compound, theory, remark, result
the reaction CH3NH2* → CH3NH* + H* on Ru(0001), rev-vdW-DF2, this method missed its lab check, reaction barrier measured from the adsorbed reactant 1.19 eV; saddle-point energy with respect to the gaseous reactant -0.19 eV
the reaction MoN* → Mo* + N* on Mo(110), RPBE//rev-vdW-DF2, -, reaction barrier measured from the adsorbed reactant 0.49 eV